With hybrid DFT (HSE06), we obtain for CaYPS (R3m) a computed band gap of 1.24 eV.